- Ru (P63/mmc), randomly placed Nb atoms on Ru sites, 3.1 per 100 lattice sites: PBEsol typical distance from Nb to the nearest Nb 3.72 Å, typical distance from Nb to the nearest Ru 2.66 Å, typical distance from Ru to the nearest Ru 2.62 Å